AM05 run on CsLaCdS₃ (Cmcm, no. 63) finished: calculated bandgap energy = 2.64 eV
PBEsol run on Ta₂NiRh (Pmm2, no. 25), (1,1) superlattice finished: calculated bandgap energy = 0.00 eV
PBEsol run on CoGaGe (Pnma, no. 62) finished: density of electronic states g(E) within roughly 0.4 eV on either side of the Fermi level = 0.594 states/eV per atom
LDA run on NiAuSn₄ (P4/mmm, no. 123) (remark: doubtful: it includes the strain energy of another functional's geometry) finished: formation energy per atom = -0.17 eV/atom
PBEsol run on SmCoGe (P4/nmm, no. 129) finished: atomic volume = 18.4 Å^3/atom
r²SCAN run on PbSnSe2, sheet, two layers, parallel, Pb over Sn (remark: doubtful) finished: WF = 5.39 eV
LDA run on Mg2ZnAl2 (P2/m) finished: density of electronic states g(E) within roughly 0.4 eV on either side of the Fermi level = 0.396 states/eV per atom
rev-vdW-DF2 run on Hf2ZrSnS7Te (Pm), 2 + 2 superlattice finished: formation energy per atom = -1.29 eV/atom